Simulation summary

* UBa<sub>3</sub>N<sub>4</sub> (Fmm2): r2SCAN formation energy -1.10 eV/atom
* PdSc<sub>2</sub>Ge (P2<sub>1</sub>/m): r2SCAN formation energy -0.92 eV/atom
* Al<sub>5</sub>Ga<sub>3</sub>Ca<sub>2</sub> (P-4m2): r2SCAN formation energy -0.32 eV/atom
* MgLi<sub>4</sub>SeO<sub>6</sub> (C2): r2SCAN formation energy -1.94 eV/atom